Calculated properties

optB88-vdW run on orthorhombic AuCuSn8 (C222), +1% uniaxial strain along [100] finished: volume = 27.3 Å^3/atom